Computed values

formula & symmetry & method & remark & result \\
\hline
Sm₂As₄O₉ & P1̄ & r2SCAN & - & single-crystal elastic constant C45 -0.1 GPa; single-crystal elastic constant C46 4.4 GPa; single-crystal elastic constant C56 -3.9 GPa \\
dolomite-type SrSn(BO₃)₂ & - & r2SCAN & - & single-crystal elastic constant C11 256 GPa; single-crystal elastic constant C12 86.8 GPa; single-crystal elastic constant C13 80.3 GPa; single-crystal elastic constant C33 125 GPa; single-crystal elastic constant C44 42.5 GPa; single-crystal elastic constant C14 17.7 GPa \\
sulfur & Cc & r²SCAN+rVV10 & elastically unstable & single-crystal elastic constant C46 5.0 GPa \\
monoclinic Cr₃Se₄ & - & r2SCAN & - & single-crystal elastic constant C46 0.0 GPa \\
Ba₂Pd₂Zn & Immm & r2SCAN & - & single-crystal elastic constant C11 81.1 GPa; single-crystal elastic constant C12 33.5 GPa; single-crystal elastic constant C13 33.5 GPa; single-crystal elastic constant C22 40.3 GPa; single-crystal elastic constant C23 27.5 GPa; single-crystal elastic constant C33 64.0 GPa \\
Zr3Rh2PdZn3 & P-62m & r2SCAN & - & single-crystal elastic constant C11 204 GPa; single-crystal elastic constant C12 128 GPa; single-crystal elastic constant C13 127 GPa; single-crystal elastic constant C33 169 GPa; single-crystal elastic constant C44 61.1 GPa \\
Sc₅Zn₂Te & I4/mcm & r2SCAN & - & single-crystal elastic constant C11 131 GPa; single-crystal elastic constant C12 33.0 GPa; single-crystal elastic constant C13 51.7 GPa; single-crystal elastic constant C33 112 GPa; single-crystal elastic constant C44 53.1 GPa; single-crystal elastic constant C66 41.5 GPa \\
ordered Zr₀.₂₅Ti₀.₇₅Sb & R3 & r2SCAN & - & single-crystal elastic constant C11 178 GPa; single-crystal elastic constant C12 68.5 GPa; single-crystal elastic constant C13 78.4 GPa; single-crystal elastic constant C33 178 GPa; single-crystal elastic constant C44 67.5 GPa; single-crystal elastic constant C14 10.5 GPa \\